Simulation summary

Task: estimate the rev-vdW-DF2 result for Y_Mo with an adjacent S vacancy in freestanding single-layer 2H-MoS2.
Answer: most stable charge state for EF at midgap -1 e

Task: estimate the PBEsol + Boltzmann transport with a constant mean free path result for LuPb3 [Pm-3m] (r2SCAN structure) (remark: not checked against measurements).
Answer: transverse ordinary magnetoresistance Δρ/ρ0 (three-axis mean, B × mean free path = 100 T·nm) 3.0 %, transverse ordinary magnetoresistance Δρ/ρ0 (three-axis mean, B × mean free path = 1000 T·nm) 57 %, longitudinal Lorentz-force magnetoresistance Δρ/ρ0 (three-axis mean, B × mean free path = 100 T nm) 2.2 % and longitudinal Lorentz-force magnetoresistance Δρ/ρ0 (three-axis mean, B × mean free path = 1000 T nm) 31 %